Calculated properties

Task: estimate the r²SCAN + spin-orbit coupling result for ThInNaBr6 (P-31c, #163).
Answer: spin splitting of the valence band 0.00 meV, spin-splitting parameter α of the valence band 0.00 eV Å, conduction-electron spin splitting 0.00 meV and spin-splitting parameter α of the conduction band 0.00 eV Å

Task: estimate the r²SCAN + spin-orbit coupling result for CdBaOTe (P6_3mc, #186).
Answer: spin splitting of the valence band 0.00 meV, conduction-electron spin splitting 13 meV and spin-splitting parameter α of the conduction band 0.44 eV Å

Task: estimate the r²SCAN + spin-orbit coupling result for C22H18O8 (P-1).
Answer: spin splitting of the valence band 0.00 meV, spin-splitting parameter α of the valence band 0.00 eV Å, conduction-electron spin splitting 0.00 meV and spin-splitting parameter α of the conduction band 0.00 eV Å

Task: estimate the r²SCAN + spin-orbit coupling result for PaAgSiO5 (C2/c, #15).
Answer: spin splitting of the valence band 0.00 meV, spin-splitting parameter α of the valence band 0.00 eV Å, conduction-electron spin splitting 0.00 meV and spin-splitting parameter α of the conduction band 0.00 eV Å

Q: What does r²SCAN + spin-orbit coupling give for GeB3 (Imma, #74)?
A: The spin splitting of the valence band is 0.00 meV, the spin-splitting parameter α of the valence band is 0.00 eV Å, the conduction-electron spin splitting is 0.00 meV and the spin-splitting parameter α of the conduction band is 0.00 eV Å.

Task: estimate the r²SCAN + spin-orbit coupling result for cesium chlorochromate (Pnma, #62).
Answer: spin splitting of the valence band 0.00 meV, spin-splitting parameter α of the valence band 0.00 eV Å, conduction-electron spin splitting 0.00 meV and spin-splitting parameter α of the conduction band 0.00 eV Å

Task: estimate the r²SCAN + spin-orbit coupling result for gallium(I) tetrachloroaluminate (Pnna, #52).
Answer: spin splitting of the valence band 0.00 meV, spin-splitting parameter α of the valence band 0.00 eV Å, conduction-electron spin splitting 0.00 meV and spin-splitting parameter α of the conduction band 0.00 eV Å

Task: estimate the r²SCAN + spin-orbit coupling result for ZnInON (Pmc21).
Answer: spin splitting of the valence band 13 meV and conduction-electron spin splitting 0.00 meV

Q: What does r²SCAN + spin-orbit coupling give for NaMgIrH4 (P21/m)?
A: The spin splitting of the valence band is 0.00 meV, the spin-splitting parameter α of the valence band is 0.00 eV Å, the conduction-electron spin splitting is 0.00 meV and the spin-splitting parameter α of the conduction band is 0.00 eV Å.

Q: What does r²SCAN + spin-orbit coupling give for strontium magnesium disilicate (P2_1/c, #14)?
A: The spin splitting of the valence band is 0.00 meV, the spin-splitting parameter α of the valence band is 0.00 eV Å, the conduction-electron spin splitting is 0.00 meV and the spin-splitting parameter α of the conduction band is 0.00 eV Å.

Task: estimate the r²SCAN + spin-orbit coupling result for MgB3O3(OH)5·5H2O (P-1).
Answer: spin splitting of the valence band 0.00 meV, spin-splitting parameter α of the valence band 0.00 eV Å, conduction-electron spin splitting 0.00 meV and spin-splitting parameter α of the conduction band 0.00 eV Å

Q: What does r²SCAN + spin-orbit coupling give for Al2CeBa3O8 (P-3m1, #164)?
A: The spin splitting of the valence band is 0.00 meV, the spin-splitting parameter α of the valence band is 0.00 eV Å, the conduction-electron spin splitting is 0.00 meV and the spin-splitting parameter α of the conduction band is 0.00 eV Å.

Q: What does r²SCAN + spin-orbit coupling give for CsAgF2 (Cmcm)?
A: The spin splitting of the valence band is 0.00 meV, the spin-splitting parameter α of the valence band is 0.00 eV Å, the conduction-electron spin splitting is 0.00 meV and the spin-splitting parameter α of the conduction band is 0.00 eV Å.

Q: What does r²SCAN + spin-orbit coupling give for RbLiSO3·2H2O (Cm)?
A: The spin splitting of the valence band is 0.00 meV and the conduction-electron spin splitting is 8 meV.

Task: estimate the r²SCAN + spin-orbit coupling result for lanthanum vanadate (P2_1/c, #14).
Answer: spin splitting of the valence band 0.00 meV, spin-splitting parameter α of the valence band 0.00 eV Å, conduction-electron spin splitting 0.00 meV and spin-splitting parameter α of the conduction band 0.00 eV Å

Task: estimate the r²SCAN + spin-orbit coupling result for vacancy-ordered double perovskite Rb2HfCl6 (Fm-3m).
Answer: spin splitting of the valence band 0.00 meV, spin-splitting parameter α of the valence band 0.00 eV Å, spin-orbit split-off energy of the conduction band 0.28 eV, conduction-electron spin splitting 0.00 meV and spin-splitting parameter α of the conduction band 0.00 eV Å

Q: What does r²SCAN + spin-orbit coupling give for CsZr2As3O12 (R-3c, #167)?
A: The spin splitting of the valence band is 0.00 meV, the spin-splitting parameter α of the valence band is 0.00 eV Å, the conduction-electron spin splitting is 0.00 meV and the spin-splitting parameter α of the conduction band is 0.00 eV Å.

Q: What does r²SCAN + spin-orbit coupling give for Sr6YGaB6O18 (R-3, #148)?
A: The spin splitting of the valence band is 0.00 meV, the spin-splitting parameter α of the valence band is 0.00 eV Å, the conduction-electron spin splitting is 0.00 meV and the spin-splitting parameter α of the conduction band is 0.00 eV Å.

Q: What does r²SCAN + spin-orbit coupling give for AlLaTe2 (Pm, #6)?
A: The spin splitting of the valence band is 130 meV and the conduction-electron spin splitting is 10 meV.

Task: estimate the r²SCAN + spin-orbit coupling result for C12H9MnO3S (P2_1/m, #11).
Answer: spin splitting of the valence band 0.00 meV, spin-splitting parameter α of the valence band 0.00 eV Å, conduction-electron spin splitting 0.00 meV and spin-splitting parameter α of the conduction band 0.00 eV Å

Q: What does r²SCAN + spin-orbit coupling give for AgSrP3O9 (P-1, #2)?
A: The spin splitting of the valence band is 0.00 meV, the spin-splitting parameter α of the valence band is 0.00 eV Å, the conduction-electron spin splitting is 0.00 meV and the spin-splitting parameter α of the conduction band is 0.00 eV Å.

Q: What does r²SCAN + spin-orbit coupling give for BaSn3S4 (Pm)?
A: The spin splitting of the valence band is 4 meV, the spin-splitting parameter α of the valence band is 0.22 eV Å and the conduction-electron spin splitting is 54 meV.

Q: What does r²SCAN + spin-orbit coupling give for CsGaS2O8 (P-3, #147)?
A: The spin splitting of the valence band is 0.00 meV, the spin-splitting parameter α of the valence band is 0.00 eV Å, the conduction-electron spin splitting is 0.00 meV and the spin-splitting parameter α of the conduction band is 0.00 eV Å.

Q: What does r²SCAN + spin-orbit coupling give for Zn2RaO3 (I4/mmm, #139)?
A: The spin splitting of the valence band is 0.00 meV, the spin-splitting parameter α of the valence band is 0.00 eV Å, the conduction-electron spin splitting is 0.00 meV and the spin-splitting parameter α of the conduction band is 0.00 eV Å.

Q: What does r²SCAN + spin-orbit coupling give for zeolite SSZ-24 (silicon dioxide) (P6/mcc, #192)?
A: The spin splitting of the valence band is 0.00 meV, the spin-splitting parameter α of the valence band is 0.00 eV Å, the conduction-electron spin splitting is 0.00 meV and the spin-splitting parameter α of the conduction band is 0.00 eV Å.

Task: estimate the r²SCAN + spin-orbit coupling result for lithium zinc vanadate (Imma, #74).
Answer: spin splitting of the valence band 0.00 meV, spin-splitting parameter α of the valence band 0.00 eV Å, conduction-electron spin splitting 0.00 meV and spin-splitting parameter α of the conduction band 0.00 eV Å

Task: estimate the r²SCAN + spin-orbit coupling result for sodium metaborate (R-3c, #167).
Answer: spin splitting of the valence band 0.00 meV, spin-splitting parameter α of the valence band 0.00 eV Å, conduction-electron spin splitting 0.00 meV and spin-splitting parameter α of the conduction band 0.00 eV Å

Task: estimate the r²SCAN + spin-orbit coupling result for C12H8F2N2 (P2_1/c, #14).
Answer: spin splitting of the valence band 0.00 meV, spin-splitting parameter α of the valence band 0.00 eV Å, conduction-electron spin splitting 0.00 meV and spin-splitting parameter α of the conduction band 0.00 eV Å

Task: estimate the r²SCAN + spin-orbit coupling result for Cd2CaSrO4 (Cmmm, #65).
Answer: spin splitting of the valence band 0.00 meV, spin-splitting parameter α of the valence band 0.00 eV Å, conduction-electron spin splitting 0.00 meV and spin-splitting parameter α of the conduction band 0.00 eV Å

Q: What does r²SCAN + spin-orbit coupling give for V2ZrSrO8 (P-3m1, #164)?
A: The spin splitting of the valence band is 0.00 meV, the spin-splitting parameter α of the valence band is 0.00 eV Å, the conduction-electron spin splitting is 0.00 meV and the spin-splitting parameter α of the conduction band is 0.00 eV Å.

Q: What does r²SCAN + spin-orbit coupling give for Mg2CuLaSe4 (Cmcm, #63)?
A: The spin splitting of the valence band is 0.00 meV, the spin-splitting parameter α of the valence band is 0.00 eV Å, the conduction-electron spin splitting is 0.00 meV and the spin-splitting parameter α of the conduction band is 0.00 eV Å.

Task: estimate the r²SCAN + spin-orbit coupling result for NbBr3Cl (C2/m).
Answer: spin splitting of the valence band 0.00 meV, spin-splitting parameter α of the valence band 0.00 eV Å, conduction-electron spin splitting 0.00 meV and spin-splitting parameter α of the conduction band 0.00 eV Å